DFT results

monoclinic yttrium niobate, Li_Nb defect, site fraction 1/8
functional: SCAN0
computed HOMO-LUMO energy gap ΔEHL: 3.921 eV
net spin magnetisation per cell: 4 Bohr magnetons
maximum local spin moment: 0.741 Bohr magnetons

monoclinic intermetallic WNi3Pt3Cu5 (Cm, #8)
functional: DFT-PBEsol
V/N: 12 Å3/atom

orthorhombic intermetallic HfNi5RuZn (Amm2, #38)
functional: DFT-PBEsol
N(E) within ~0.4 eV of EF: 1.082 states/eV per atom
modulus of rigidity (Hill average): 58.48 GPa
aggregate Young's modulus Y (VRH): 160.2 GPa
frequency of the highest optical mode at Γ in the computed cell: 274.8 cm⁻¹
energy relative to the composition-weighted average of HfNi6Zn and HfRu6Zn in their P-6m2 forms: 29.88 meV atom⁻¹
isotropic Poisson ratio (VRH): 0.369

tetragonal manganese ruthenium zinc nitride (Mn2RuZnN) (P4/mmm, #123)
functional: PBEsol+DMFT
largest paramagnetic-state d-shell local moment at long times: 2.324 Bohr magnetons
instantaneous d-shell moment (maximum over sites): 2.841 Bohr magnetons

monoclinic Cd2Na2Rb2Se3Te (Pm, #6)
functional: SevenNet-0 (machine-learned potential)
formation energy from the elements: -0.9 eV/atom

Mn2CoAl (F-43m), Sn substituting for Co, 1 in 8
functional: SevenNet-l3i5 (machine-learned potential)
substitution energy E_sub: 1.9 eV

Ag4CoIr3Te8 (R-3m)
functional: DFT-PBEsol
modulus of rigidity (Hill average): 17.09 GPa
aggregate Young's modulus Y (VRH): 47.55 GPa
elastic stiffness coefficient c11: 98.25 GPa
elastic stiffness coefficient c12: 44.62 GPa
elastic stiffness coefficient c13: 52.22 GPa
elastic stiffness coefficient c33: 191.0 GPa

Ba2V5O9 (P4/mmm)
functional: SG4
N(E) within ~0.4 eV of EF: 0.395 states/eV per atom

monoclinic Ge3Sb2SeTe5 (Cm, #8)
functional: vdW-DF-cx
remark: doubtful
N(E) within ~0.4 eV of EF: 0.273 states/eV per atom

tetragonal hafnium iron platinum antimonide (Hf2FePtSb2) (I-42d, #122), (110) surface plane, 6.6 Å slab
functional: PBEsol+SOC
maximum local spin moment: 1.082 Bohr magnetons
largest single-atom μ_orb (magnitude): 0.040 Bohr magnetons

FrLiHgSe2 (I-4m2)
functional: DFT-r2SCAN
V/N: 30 Å3/atom

rhombohedral hafnium zirconium titanium nitride (HfZr2Ti4N7) (R3m, #160)
functional: DFT-HSE06
formation energy from the elements: -1.8 eV/atom